Calculated properties

Q: What does r2SCAN ΔSCF on r2SCAN+rVV10 geometries give for a surface Al atom (bonded to 3 O, and to Cl of the adsorbate; 0.2 Å below the adsorbate-free surface's top heavy atom) beside reacted SiCl4 (split into Cl2Si (on O) and 2 × Cl (on Al)) on bare a-Al$_{2}$O$_{3}$ (0.90 nm⁻² coverage) (remark: its lab check passed, but had no case like this; one small patch, and a learned potential made the glass; its calibration, in a metal, may not carry over; other products may be lower)?
A: The Al 2p3/2 core ionization energy (relative to the vacuum level of the surface with no adsorbate, calibrated using one experimental peak) is 80.63 eV.